Q: What does DFT (r2SCAN) give for a neutral Ni-site vacancy (next to 8 Co, 2 Cu and 2 Ni) in CuNi$_3$Co$_6$ (Amm2, no. 38) (supercell of 30 atoms)?
A: The density of states within about 0.4 eV of the Fermi energy is 0.776 states/eV per atom, the spin polarization ratio near the Fermi energy is -64.76 %, the net μ$_{spin}$ per cell is 39.4 Bohr magnetons and the largest atomic spin magnetic moment is 2.033 Bohr magnetons.